Calculated properties

rhombohedral InGaZnO4 (R3m) with Ti substituting for 11.1% of the In (1.4×10²¹ dopants per cm³), periodically doped crystal, Ga and Zn segregated by layer, neutral dopants, cell held at the pristine r2SCAN size and shape, no spin-orbit interaction by HSE06 on r2SCAN geometries (remark: not checked against measurements) → mean energy of the minority-spin Ti d level in the conduction band (above the valence band edge) 6.43 eV, bottom of the minority-spin Ti d level in the conduction band (above the valence band edge) 6.23 eV, top of the minority-spin Ti d level in the conduction band (above the valence band edge) 6.67 eV, filling of the minority-spin Ti d level in the conduction band 0.0 %, share on Ti of the minority-spin Ti d level in the conduction band 52 %